Within PET-OMAD-S (machine-learned potential), an indium dopant on a germanium site (InGe) in Cu$_3$Ge (P$\bar{6}$m2, no. 187) (site fraction 1/9) is found to have a substitution energy of 0.52 eV.